We ran HSE06@PBE on a neutral N-on-Ge antisite in GeSi2N4 (Cc) (28-atom cell) (remark: doubtful) and found that its computed widest DOS gap near the Fermi level E_F is 1.259 eV.